DFT results

trigonal Mo3Te2S4 [No. 156], mobile holes (h⁺) by r2SCAN + SOC (remark: The undoped crystal's own electrons and holes change the coefficient by 10 μV/K or more up to 10²⁰ per cm³ at 300 K, up to 10²¹ at 600 K and up to 10²¹ at 900 K, and the second set's often at heavier doping and lower temperature too. Those values, of which some even have their sign reversed, hang on the overlap, and on giving electrons and holes the same relaxation time. r2SCAN can close a real gap. HSE06 gives these bands no gap) => thermoelectric power (TEP) at 900 K with doping of 1e+18 per cubic centimetre -9 μV K⁻¹, thermoelectric power (TEP) at 900 K with doping of 1e+19 per cubic centimetre -8 μV K⁻¹, thermoelectric power (TEP) at 900 K with doping of 1e+20 per cubic centimetre 0 μV K⁻¹, thermoelectric power (TEP) at 900 K with doping of 1e+21 per cubic centimetre 38 μV K⁻¹
trigonal SrAl2Si2 [No. 164], free carriers (electrons) by HSE06 + SOC => thermoelectric power (TEP) at 900 K with doping of 1e+18 per cubic centimetre -67 μV K⁻¹, thermoelectric power (TEP) at 900 K with doping of 1e+19 per cubic centimetre -71 μV K⁻¹, thermoelectric power (TEP) at 900 K with doping of 1e+20 per cubic centimetre -104 μV K⁻¹, thermoelectric power (TEP) at 900 K with doping of 1e+21 per cubic centimetre -76 μV K⁻¹
double perovskite La2ZnPtO6, free carriers (electrons) by r2SCAN + SOC => thermoelectric power (TEP) at 900 K with doping of 1e+18 per cubic centimetre -749 μV K⁻¹, thermoelectric power (TEP) at 900 K with doping of 1e+19 per cubic centimetre -551 μV K⁻¹, thermoelectric power (TEP) at 900 K with doping of 1e+20 per cubic centimetre -353 μV K⁻¹, thermoelectric power (TEP) at 900 K with doping of 1e+21 per cubic centimetre -163 μV K⁻¹
ScSb3Te6 [R-3m], electrons by r2SCAN + SOC (remark: The undoped crystal's own electrons and holes change the coefficient by 10 μV/K or more up to 10¹⁸ per cm³ at 600 K and up to 10¹⁹ at 900 K, and the second set's often at heavier doping and lower temperature too. Those values hang on the gap, and on giving electrons and holes the same relaxation time. r2SCAN usually makes a gap too narrow. HSE06 gives these bands a gap of 0.87 eV) => thermoelectric power (TEP) at 900 K with doping of 1e+18 per cubic centimetre -96 μV K⁻¹, thermoelectric power (TEP) at 900 K with doping of 1e+19 per cubic centimetre -326 μV K⁻¹, thermoelectric power (TEP) at 900 K with doping of 1e+20 per cubic centimetre -279 μV K⁻¹, thermoelectric power (TEP) at 900 K with doping of 1e+21 per cubic centimetre -114 μV K⁻¹
rhombohedral TeSe2 [No. 166], mobile holes (h⁺) by r2SCAN + SOC (remark: The undoped crystal's own electrons and holes change the coefficient by 10 μV/K or more up to 10¹⁹ per cm³ at 300 K, up to 10²⁰ at 600 K and up to 10²⁰ at 900 K, and the second set's often at heavier doping and lower temperature too. Those values, of which some even have their sign reversed, hang on the gap, and on giving electrons and holes the same relaxation time. r2SCAN usually makes a gap too narrow. HSE06 gives these bands a gap of 0.32 eV) => thermoelectric power (TEP) at 900 K with doping of 1e+18 per cubic centimetre -26 μV K⁻¹, thermoelectric power (TEP) at 900 K with doping of 1e+19 per cubic centimetre 12 μV K⁻¹, thermoelectric power (TEP) at 900 K with doping of 1e+20 per cubic centimetre 222 μV K⁻¹, thermoelectric power (TEP) at 900 K with doping of 1e+21 per cubic centimetre 126 μV K⁻¹
cubic BaF2, free carriers (electrons) by HSE06 + SOC => thermoelectric power (TEP) at 900 K with doping of 1e+18 per cubic centimetre -556 μV K⁻¹, thermoelectric power (TEP) at 900 K with doping of 1e+19 per cubic centimetre -360 μV K⁻¹, thermoelectric power (TEP) at 900 K with doping of 1e+20 per cubic centimetre -181 μV K⁻¹, thermoelectric power (TEP) at 900 K with doping of 1e+21 per cubic centimetre -112 μV K⁻¹
Cu2InAlSe4 [I-42m], holes by HSE06 + SOC => thermoelectric power (TEP) at 900 K with doping of 1e+18 per cubic centimetre 708 μV K⁻¹, thermoelectric power (TEP) at 900 K with doping of 1e+19 per cubic centimetre 515 μV K⁻¹, thermoelectric power (TEP) at 900 K with doping of 1e+20 per cubic centimetre 322 μV K⁻¹, thermoelectric power (TEP) at 900 K with doping of 1e+21 per cubic centimetre 157 μV K⁻¹
cubic YRh3C [No. 221], mobile holes (h⁺) by r2SCAN + SOC (remark: The undoped crystal's own electrons and holes change the coefficient by 10 μV/K or more up to 10²⁰ per cm³ at 300 K, up to 10²¹ at 600 K and up to 10²¹ at 900 K, and the second set's often at heavier doping and lower temperature too. Those values, of which some even have their sign reversed, hang on the overlap, and on giving electrons and holes the same relaxation time. r2SCAN can close a real gap. HSE06 gives these bands no gap) => thermoelectric power (TEP) at 900 K with doping of 1e+18 per cubic centimetre -5 μV K⁻¹, thermoelectric power (TEP) at 900 K with doping of 1e+19 per cubic centimetre -5 μV K⁻¹, thermoelectric power (TEP) at 900 K with doping of 1e+20 per cubic centimetre -1 μV K⁻¹, thermoelectric power (TEP) at 900 K with doping of 1e+21 per cubic centimetre 34 μV K⁻¹
BaYGe4N7 [P63mc], electrons by r2SCAN + SOC => thermoelectric power (TEP) at 900 K with doping of 1e+18 per cubic centimetre -469 μV K⁻¹, thermoelectric power (TEP) at 900 K with doping of 1e+19 per cubic centimetre -275 μV K⁻¹, thermoelectric power (TEP) at 900 K with doping of 1e+20 per cubic centimetre -111 μV K⁻¹
tetragonal AgHg2InS4 [No. 121], mobile holes (h⁺) by r2SCAN + SOC (remark: The undoped crystal's own electrons and holes change the coefficient by 10 μV/K or more up to 10¹⁹ per cm³ at 600 K and up to 10²⁰ at 900 K, and the second set's often at heavier doping and lower temperature too. Those values, of which some even have their sign reversed, hang on the gap, and on giving electrons and holes the same relaxation time. r2SCAN usually makes a gap too narrow. HSE06 gives these bands a gap of 0.90 eV) => thermoelectric power (TEP) at 900 K with doping of 1e+18 per cubic centimetre -112 μV K⁻¹, thermoelectric power (TEP) at 900 K with doping of 1e+19 per cubic centimetre 30 μV K⁻¹, thermoelectric power (TEP) at 900 K with doping of 1e+20 per cubic centimetre 310 μV K⁻¹, thermoelectric power (TEP) at 900 K with doping of 1e+21 per cubic centimetre 156 μV K⁻¹
trigonal Sc2TeO6 [No. 150], mobile holes (h⁺) by HSE06 + SOC (remark: The holes are so heavy that they may hop rather than move in bands, which the calculation assumes) => thermoelectric power (TEP) at 900 K with doping of 1e+18 per cubic centimetre 872 μV K⁻¹, thermoelectric power (TEP) at 900 K with doping of 1e+19 per cubic centimetre 674 μV K⁻¹, thermoelectric power (TEP) at 900 K with doping of 1e+20 per cubic centimetre 475 μV K⁻¹, thermoelectric power (TEP) at 900 K with doping of 1e+21 per cubic centimetre 278 μV K⁻¹
B2O3-I, mobile holes (h⁺) by r2SCAN + SOC (remark: The holes are so heavy that they may hop rather than move in bands, which the calculation assumes) => thermoelectric power (TEP) at 900 K with doping of 1e+18 per cubic centimetre 946 μV K⁻¹, thermoelectric power (TEP) at 900 K with doping of 1e+19 per cubic centimetre 748 μV K⁻¹, thermoelectric power (TEP) at 900 K with doping of 1e+20 per cubic centimetre 550 μV K⁻¹, thermoelectric power (TEP) at 900 K with doping of 1e+21 per cubic centimetre 352 μV K⁻¹
hexagonal La2O2S, mobile holes (h⁺) by r2SCAN + SOC => thermoelectric power (TEP) at 900 K with doping of 1e+18 per cubic centimetre 778 μV K⁻¹, thermoelectric power (TEP) at 900 K with doping of 1e+19 per cubic centimetre 579 μV K⁻¹, thermoelectric power (TEP) at 900 K with doping of 1e+20 per cubic centimetre 383 μV K⁻¹, thermoelectric power (TEP) at 900 K with doping of 1e+21 per cubic centimetre 198 μV K⁻¹
monoclinic CsAu2F7 [No. 15], free carriers (electrons) by r2SCAN + SOC => thermoelectric power (TEP) at 900 K with doping of 1e+18 per cubic centimetre -788 μV K⁻¹, thermoelectric power (TEP) at 900 K with doping of 1e+19 per cubic centimetre -589 μV K⁻¹, thermoelectric power (TEP) at 900 K with doping of 1e+20 per cubic centimetre -390 μV K⁻¹, thermoelectric power (TEP) at 900 K with doping of 1e+21 per cubic centimetre -187 μV K⁻¹
fluorapatite (Ca5(PO4)3F), free carriers (electrons) by r2SCAN + SOC => thermoelectric power (TEP) at 900 K with doping of 1e+18 per cubic centimetre -557 μV K⁻¹, thermoelectric power (TEP) at 900 K with doping of 1e+19 per cubic centimetre -360 μV K⁻¹, thermoelectric power (TEP) at 900 K with doping of 1e+20 per cubic centimetre -174 μV K⁻¹, thermoelectric power (TEP) at 900 K with doping of 1e+21 per cubic centimetre -50 μV K⁻¹
tetragonal ordered In0.5Ga0.5N [No. 122], free carriers (electrons) by r2SCAN + SOC (remark: The undoped crystal's own electrons and holes change the coefficient by 10 μV/K or more up to 10¹⁸ per cm³ at 900 K, and the second set's often at heavier doping and lower temperature too. Those values hang on the gap, and on giving electrons and holes the same relaxation time. r2SCAN usually makes a gap too narrow. HSE06 gives these bands a gap of 1.50 eV) => thermoelectric power (TEP) at 900 K with doping of 1e+18 per cubic centimetre -326 μV K⁻¹, thermoelectric power (TEP) at 900 K with doping of 1e+19 per cubic centimetre -167 μV K⁻¹
monoclinic BeP2 [No. 15], free carriers (electrons) by HSE06 + SOC => thermoelectric power (TEP) at 900 K with doping of 1e+18 per cubic centimetre -685 μV K⁻¹, thermoelectric power (TEP) at 900 K with doping of 1e+19 per cubic centimetre -487 μV K⁻¹, thermoelectric power (TEP) at 900 K with doping of 1e+20 per cubic centimetre -293 μV K⁻¹, thermoelectric power (TEP) at 900 K with doping of 1e+21 per cubic centimetre -124 μV K⁻¹
BaSe2F10 [C2/c], electrons by r2SCAN + SOC => thermoelectric power (TEP) at 900 K with doping of 1e+18 per cubic centimetre -780 μV K⁻¹, thermoelectric power (TEP) at 900 K with doping of 1e+19 per cubic centimetre -581 μV K⁻¹, thermoelectric power (TEP) at 900 K with doping of 1e+20 per cubic centimetre -383 μV K⁻¹, thermoelectric power (TEP) at 900 K with doping of 1e+21 per cubic centimetre -184 μV K⁻¹
BaZn(BO3)F [P-6], electrons by r2SCAN + SOC => thermoelectric power (TEP) at 900 K with doping of 1e+18 per cubic centimetre -549 μV K⁻¹, thermoelectric power (TEP) at 900 K with doping of 1e+19 per cubic centimetre -352 μV K⁻¹, thermoelectric power (TEP) at 900 K with doping of 1e+20 per cubic centimetre -168 μV K⁻¹
Ba5Bi2O2 [P4/mmm], electrons by HSE06 + SOC => thermoelectric power (TEP) at 900 K with doping of 1e+18 per cubic centimetre -6 μV K⁻¹, thermoelectric power (TEP) at 900 K with doping of 1e+19 per cubic centimetre -140 μV K⁻¹, thermoelectric power (TEP) at 900 K with doping of 1e+20 per cubic centimetre -121 μV K⁻¹
monoclinic Ag2B2SeS3 [No. 5], mobile holes (h⁺) by r2SCAN + SOC => thermoelectric power (TEP) at 900 K with doping of 1e+18 per cubic centimetre 785 μV K⁻¹, thermoelectric power (TEP) at 900 K with doping of 1e+19 per cubic centimetre 586 μV K⁻¹, thermoelectric power (TEP) at 900 K with doping of 1e+20 per cubic centimetre 391 μV K⁻¹, thermoelectric power (TEP) at 900 K with doping of 1e+21 per cubic centimetre 207 μV K⁻¹
monoclinic ordered Hg0.5Cd0.5Te [No. 8], free carriers (electrons) by r2SCAN + SOC (remark: The undoped crystal's own electrons and holes change the coefficient by 10 μV/K or more up to 10¹⁸ per cm³ at 600 K and up to 10¹⁸ at 900 K, and the second set's often at heavier doping and lower temperature too. Those values hang on the gap, and on giving electrons and holes the same relaxation time. r2SCAN usually makes a gap too narrow. HSE06 gives these bands a gap of 0.45 eV) => thermoelectric power (TEP) at 900 K with doping of 1e+18 per cubic centimetre -106 μV K⁻¹, thermoelectric power (TEP) at 900 K with doping of 1e+19 per cubic centimetre -107 μV K⁻¹
triclinic Li4MoO5 [No. 2], free carriers (electrons) by HSE06 + SOC => thermoelectric power (TEP) at 900 K with doping of 1e+18 per cubic centimetre -817 μV K⁻¹, thermoelectric power (TEP) at 900 K with doping of 1e+19 per cubic centimetre -618 μV K⁻¹, thermoelectric power (TEP) at 900 K with doping of 1e+20 per cubic centimetre -420 μV K⁻¹, thermoelectric power (TEP) at 900 K with doping of 1e+21 per cubic centimetre -221 μV K⁻¹
orthorhombic Sr2Zn3O5 [No. 71], mobile holes (h⁺) by r2SCAN + SOC (remark: The undoped crystal's own electrons and holes change the coefficient by 10 μV/K or more up to 10¹⁸ per cm³ at 900 K, and the second set's often at heavier doping and lower temperature too. Those values hang on the gap, and on giving electrons and holes the same relaxation time. r2SCAN usually makes a gap too narrow. HSE06 gives these bands a gap of 2.01 eV) => thermoelectric power (TEP) at 900 K with doping of 1e+18 per cubic centimetre 491 μV K⁻¹, thermoelectric power (TEP) at 900 K with doping of 1e+19 per cubic centimetre 530 μV K⁻¹, thermoelectric power (TEP) at 900 K with doping of 1e+20 per cubic centimetre 335 μV K⁻¹, thermoelectric power (TEP) at 900 K with doping of 1e+21 per cubic centimetre 140 μV K⁻¹